Simulation summary

At the ωB97X-D3(BJ) level, the reactant complex of the gas-phase ligand exchange BHBr2 + BH3 → BH2Br + BH2Br (calculated as a singlet) shows a B–Br distance (bond formed in the reaction) of 3.20 angstrom and a Mayer bond order of the B–Br bond formed in the reaction of 0.03.